Simulation summary

crystal & case & functional & remark & formation energy at the most stable site in charge state +1 [eV] & formation energy E_f at the most favorable site for charge -1, with the -1 state restricted to the hydride [eV] & lowest formation energy over all sites for a hydroxyl next to two trapped electrons at charge -1 [eV] \\
\hline
hydrogen interstitial (H_i) in a-InGaZnO4 quenched at a rate of 3 K/ps & E_F at CBM, ½H2 as reference state, 168-atom structure no. 6 & HSE06 (relaxed in HSE06) & a learned potential made the glass; not checked against measurements & -1.18 & 0.81 & 0.12 \\